Calculations on FeYBaO₄ (Pnma) with r²SCAN+U yield an isochoric specific heat at 298 K of 0.417 J/(g K).